Calculated properties

When Ti<sub>2</sub>AlN MAX phase (+1% isotropic strain within the (0001) plane) is calculated with LDA, the average DOS within approximately ±0.2 eV of the Fermi level is 0.472 states/eV per atom, the strain-induced change in total energy is 2.701 meV atom⁻¹ and the mean in-plane stress σ<sub>∥</sub> (positive = tensile) is 3.469 GPa.

We ran GGA-PBE on tetragonal SrAl<sub>4</sub> [I4/mmm, #139] (remark: doubtful) and found that its average DOS within approximately ±0.2 eV of the Fermi level is 0.239 states/eV per atom.